DFT results

[learned potential, on a structure that it relaxed and DFT didn't] (100)-oriented FeSi-type PdGa surface: MLIP adsorption energy E_ads of C at the MLIP-relaxed geometry = 4.06 eV, MLIP adsorption energy of CH3 (MLIP-relaxed structure) = 0.83 eV, ΔE_C* − ΔE_CH3* (ML potential, structure optimized with the same potential) = 3.23 eV
[r²SCAN] InTaN2 in P-6m2: D_calc = 9.70 g/cm3, E_coh per atom = 5.51 eV/atom, DOS at the Fermi level = 0.561 per eV per atom
[r²SCAN] CaTbAl4 in F-43m: volume = 20.5 A^3/atom
[our DFT code (r2SCAN, Freysoldt)] threefold oxygen vacancy next to both dopants in (Ti, Mg) co-doped HfO2 at Δμ(O) = −2 eV: effective correlation energy U = 0.739 eV, binding energy (BE) = 2.30 eV
[HSE (33% exact exchange) defect energies in mass action] SnS:Na ([Na] = 10^18.25 cm⁻³, growth temperature 300 °C, anion share 1) (remark: an upper limit): log10 of the compensating charge concentration in cm⁻³ = 12
[HSE06] K2CeO3 in C2/m: computed electronic band gap = 4.20 eV
[our DFT code (PBE)] W Σ3(112) with C: EGB = -0.361 J/m², weakest-bound solute segregation energy = -1.72 eV, grain boundary expansion = 0.301 Å
[r²SCAN] L21 ScNi2Sn: formation enthalpy = -0.53 eV/atom
[r²SCAN] CsNa5O3 in Cmc21: D_calc = 3.41 g/cm3, E_coh per atom = 2.86 eV/atom
[r²SCAN] (10-12)-oriented CaBeSi surface in P63/mmc: workfunction = 3.65 eV
[VASP (PBE, initial state)] H2N–Si–NH–Si–F dimers: ΔEB(Si 2p) of the right atom = 0.95 eV
[HSE06] Ba2ZrTiO6 in Fm-3m: computed minimum direct band gap = 3.87 eV